bare Cu(111), surface Cu atom (bonded to H and 9 Cu, and to O of the adsorbate; 0.2 Å above the adsorbate-free surface's top heavy atom) beside the adsorbed product of the step OH* → O* + H* (earlier: OH is adsorbed alone), coverage 1.14 per nm² by r2SCAN+rVV10 (remark: the product may have lower forms) -> interatomic distance between bonded Cu and H atoms 1.73 Å, minimum Cu–Cu bond length 2.47 Å, Cu-Cu bond length (max) 2.66 Å, interatomic distance of the Cu-O bond (substrate to adsorbate) 1.89 Å